Computed values

compound; space group; case; method; remark; conduction-band effective mass [mₑ]
SnSiO4; P2; -2.4% biaxial strain in the (100) plane; PBEsol; -; 0.43
ordered Ba0.5Sr0.5F2; #129; -; WC; -; 0.51
Bi2Al4O9; #55; -2% biaxial strain in the (001) plane; PBE; -; 0.57
ordered Ga0.5Al0.5BN2; #156; -1.5% biaxial strain in the (0001) plane; PBEsol; -; 0.77
LaYAl2O6; #121; +1.6% uniaxial strain along [100]; PBEsol; -; 0.64
ordered W0.5Mo0.5S2; -; atomically thin sheet; PBE; -; 0.41
ordered Cd0.5Zn0.5S0.5Se0.5; #25; -1.6% biaxial strain in the (001) plane; GLLB-SC; -; 0.14
MgSiN2; P3m1; on the lattice of MgGeN2; LDA; -; 0.26
ordered In0.5Al0.5N; #31; -; PBE; -; 0.17
Ba2CaWS6; #87; -; PBEsol; doubtful: the gap is so narrow that the bands may be inverted; 0.38
Hf2ZrS3Se3; -; atomically thin sheet; PBEsol; doubtful; 0.35
HfSn3O8; #21; -; mBJ; -; 0.42
AuLi2AsS4; #111; -; PBEsol; doubtful: the gap is so narrow that the bands may be inverted; 0.51
α-WSnO4; -; +2.4% biaxial strain in the (010) plane, other dimensions held; r2SCAN; -; 1.98
CaCl2-type CaBr2; Pnnm; -; vdW-DF-cx; -; 0.81
ordered Sc0.5Al0.5N; #12; +1.5% shear strain between [010] and [100]; PBEsol; -; 0.34